Simulation summary

Crystal	Symmetry	Case	Theory	Remark	Result
gas-phase dissociative ionization e⁻ + Pd(allyl)(NH2) → Pd(allyl) + NH2⁺ + 2 e⁻	-	-	CCSD(T)//ωB97X-D3(BJ)	not checked against measurements	minimum energy thermochemically required for the reaction at 0 K 14.26 eV
amorphous SiO$_2$ with 4.1 OH/nm²	-	reaction O-H* + SiPh(OMe)3 → O-SiPh(OMe)2* + MeOH (SiPh(OMe)3 = trimethoxy(phenyl)silane), 1.45 nm² cell, gas at 10 Pa	transition-state theory on ωB97M-V//r2SCAN+rVV10	r2SCAN+rVV10 missed its lab check on sticking probabilities; one patch of a glass that a learned potential made; the slab has a lower form	Arrhenius activation energy for reaction from the adsorbed state (250 °C) 1.35 eV; log10(k/s⁻¹) from the adsorbed state at 250 °C -2.2; log10 of the reverse rate constant in s⁻¹ at 250 °C -2.4; decadic logarithm of the reaction probability per incident molecule at 250 °C -8.5
wurtzite GaN	P6$_3$mc	(F$_\text{i}$–F$_\text{N}$) defect complex, in its lowest form at each charge	DD-r2SCAN	not checked against measurements	minimum principal component of the elastic dipole tensor, charge state +1, Fermi level at the valence band maximum (positive for expansion) 11.6 eV; intermediate principal value of the elastic dipole tensor (positive = expansive) for charge state +1, Fermi level at the VBM 15.5 eV; largest eigenvalue of the defect force-dipole tensor at charge +1, with the Fermi level at the valence band edge (positive when the defect expands the lattice) 22.3 eV
reaction [MoO$_3$(O$_2$)]²⁻ + H$_2$O$_2$ ⇌ [MoO$_2$(O$_2$)$_2$]²⁻ + H$_2$O in aqueous solution	-	ligand, in any protonation state: peroxide	r2SCAN-D4/SMD//B3LYP-D4 with 12 explicit outer waters	not checked against measurements, and ωB97M-V/SMD's mean absolute error on binding constants is 1.8 log units	common logarithm of the reaction equilibrium constant at 25 °C 5.8
gas-phase dissociative ionization e⁻ + In(OMe)3 → In(OMe)2 + OCH3⁺ (rearranged) + 2 e⁻	-	-	PBE0-D3(BJ)//ωB97X-D3(BJ)	not checked against measurements	minimum energy thermochemically required for the reaction at 0 K 9.93 eV
bare RuAl(110)	-	C atom (in C14H17Ru; bonded to 2 C and Ru, and to Ru of the surface) of reacted Ru(EtCp)2 (split into C14H17Ru (on Al and Ru) and H (on Ru)), coverage 1.00 per nm²	PBEsol ΔSCF on r2SCAN+rVV10 geometries	not checked against measurements; other products may be lower	shift in carbon 1s binding energy from that of carbon bonded to H, 2 C and Ru in gaseous bis(ethylcyclopentadienyl)ruthenium, 1.43, 1.43 and 2.18 Å from its non-hydrogen neighbors, once the adsorbate-free surface's work function is added -0.66 eV
NiAl	Pm-3m	Mg on Al's site	RPBE on r2SCAN geometries	not checked against measurements	defect formation energy of dissolved Mg, chemical potentials fixed by bulk Mg and bulk Al 0.91 eV
Ca/Nb co-substituted Pca2₁ ZrO$_2$ (Ca on 3.12% of cation sites, Nb on 6.25% of cation sites)	-	stress-free, one quasi-random Zr29Nb2CaO64 cell, single domain, axis 1 the long one and 3 along the polarization as counted from fluorite	r2SCAN+rVV10	-	clamped-ion piezoelectric constant e33 0.66 C/m2; ion-relaxation contribution to e33 -2.30 C/m2; elastic stiffness coefficient C33, clamped-ion contribution 420 GPa
the aqueous cleavage of the Si-Si bond of Si(OH)2F-SiH3 (a cluster model of silicon) by water	-	3 further explicit waters, in pure water, associative path	B3LYP-D4/C-PCM	this method missed its lab check	Gibbs energy change at 25 °C on going from the structure at the foot of the ωB97M-V barrier to the one at its top 97.6 kJ mol⁻¹
the gas-phase dissociation In(tBu)2 → In(tBu) + tBu	-	-	r2SCAN-D4//ωB97X-D3(BJ)	not checked against measurements	BDE(0 K) 0.66 eV
the gas-phase addition MoO2I2 + CH3OH → MoO(CH3O)(OH)I2	-	-	ωB97X-D3(BJ)	-	partial charge on the product's molybdenum atom (Hirshfeld scheme) 0.81 e
zinc-blende InAs	F-43m	C on In's site, charge +1, no free-carrier scattering	HSE06 (partly with r2SCAN force constants) + T-matrix and Boltzmann transport	the same calculation in r2SCAN missed its lab check on dopants that give free carriers; the defect's scattering is probably a little low; from a small supercell, whose images affect the defect strongly	defect density required to reduce the lattice thermal conductivity by 10% at room temperature 1.2e+19 per cm³; defect density required to reduce the lattice thermal conductivity by 50% at room temperature 1.9e+20 per cm³
N in place of one Ti atom 2.2 Å below the TiN(100) surface	-	N relaxes off the site	r2SCAN+rVV10 on rescaled rev-vdW-DF2 geometries	the same calculation in rev-vdW-DF2 missed its lab check on pure metals; reference state: run without spin, though it may be magnetic	seg. energy (ref. like site at depth 4.2 Å, negative favors this site) -2.64 eV
isolated system of one neutral phosphorus atom and one neutral selenium atom	-	lowest electronic state found, positive if the Se end is positive	scalar-relativistic r2SCAN	-	electric dipole moment at an internuclear distance of 0.5 Å -1.37 D; electric dipole moment at an internuclear distance of 0.6 Å 0.06 D; electric dipole moment at an internuclear distance of 0.7 Å 1.55 D; electric dipole moment at an internuclear distance of 0.8 Å 1.73 D; electric dipole moment at an internuclear distance of 0.9 Å 1.69 D; electric dipole moment at an internuclear distance of 1 Å 1.51 D
La$_3$B$_2$N$_4$	Immm	r2SCAN structure, axes a < b < c	r2SCAN	-	ballistic-limit conductance per cross-sectional area, current crossing the (111) plane 0.190 ×10¹⁵ S/m²
amorphous Ga-Zn-O with Ga:Zn = 1:5	-	Zn atom (neighbours O at 1.85, 1.93 and 1.96 Å; nearest metal Ga at 2.73 Å; 2.16 Å from the defect) at an O vacancy (charge +1; the missing O was bonded to 4 Zn; nearest metals Zn at 1.8 Å, Zn at 2.0 Å, Zn at 2.2 Å, Zn at 2.7 Å and Zn at 3.6 Å)	r2SCAN	not checked against measurements; a learned potential made the glass; the isotropic part lacks core polarization; this form is never the stable one in HSE06	⁶⁷Zn isotropic hf coupling 16.2 MHz; zinc-67 principal hyperfine parameter A of smallest magnitude 12.8 MHz; intermediate-magnitude principal value of the ⁶⁷Zn hyperfine tensor 15.0 MHz; principal value of A(⁶⁷Zn) with the largest magnitude 20.9 MHz